First-principles data

crystal; space group; method; result
orthorhombic Ti₅N₆; #36; r2SCAN meta-GGA; bulk modulus B0 241 GPa
cubic Sm₃Os₄Ge₁₃; #223; r2SCAN meta-GGA; atomic volume 18.7 Å³/atom